- near-interface interstitial H atom in the pseudomorphic Al0.25Ga0.75N-on-GaN(0001) stack, 2.5 Å into the Al0.25Ga0.75N from interface 1, the Ga face, (0001), of GaN against Al0.25Ga0.75N, bonded to 1 N at charge +1, bonded to 3 Ga at charge -1: HSE06 hybrid DFT (remark: one site in one model; shallow levels aren't counted) preferred charge state in the p-type limit (Fermi level at the GaN VBM) 1 e, stable charge state for the Fermi level at the GaN conduction band minimum -1 e